Computed values

Within LDA, the (001) surface of rock-salt TiN in Fm-3m (4.2 Å film) (remark: doubtful: it includes the strain energy of another functional's geometry) is found to have a surface energy of 1.9 J/m2.

The (010) surface plane of titanium orthosilicate in No. 65 (t_film = 15.9 Å) was studied in SevenNet-0 (machine-learned potential), where its surface energy equals 0.9 J/m2.

Within LDA, the (11-20) surface of MoP in P-6m2 (6.4 Å film) is found to have a surface energy of 2.8 J/m2.

The (11-20) surface plane of tantalum phosphide in No. 187 (t_film = 11.6 Å) was studied in PBE, where its surface energy equals 2.5 J/m2.

The (100) surface plane of AgSrSF in No. 129 (t_film = 8.1 Å) was studied in rSCAN (remark: doubtful: it includes the strain energy of another functional's geometry), where its surface energy equals 0.8 J/m2.

Within PBEsol, the (001) surface plane of Zn2Mg5O7 in No. 12 (t_film = 13.2 Å) is found to have a surface energy of 1.5 J/m2.

Within r2SCAN, the (110) surface of WMoN in P2/m (7.4 Å film) is found to have a surface energy of 2.5 J/m2.

Within r2SCAN, the (110) surface plane of Ni4MoTi in No. 12 (t_film = 7.5 Å) (remark: doubtful: it includes the strain energy of another functional's geometry) is found to have a surface energy of 2.8 J/m2.

Within PET-OMat-S (machine-learned potential), the (101) surface plane of Fe2LaGe2 in No. 139 (t_film = 3.8 Å) is found to have a surface energy of 1.3 J/m2.

Within PBEsol, the (110) surface plane of Al2NiRu in No. 123 (t_film = 10.5 Å) is found to have a surface energy of 2.2 J/m2.

The (110) surface plane of ZnTm in No. 221 (t_film = 4.9 Å) was studied in MACE-MPA-0 (machine-learned potential), where its surface energy equals 1.1 J/m2.

Within PET-OMat-S (machine-learned potential), the (001) surface plane of bismuth selenochloride in No. 62 (t_film = 15.0 Å) is found to have a surface energy of 0.1 J/m2.